Simulation summary

RPBE on r2SCAN geometries predicts that the point defect Pt_B in NbB2 [P6/mmm, no. 191] (remark: not checked against measurements) has a defect formation energy of dissolved Pt, chemical potentials fixed by bulk Pt and bulk B of 2.12 eV.